First-principles data

| crystal | space group | system | functional | electron affinity (EA) [eV] |
|---|---|---|---|---|
| Sr₅Ta₄O₁₅ (strontium tantalum oxide) | P3̄c1 | (0001) surface, outermost layer Sr, subsurface 3 O, from the bulk band edges | DFT-HSE06 | 1.32 |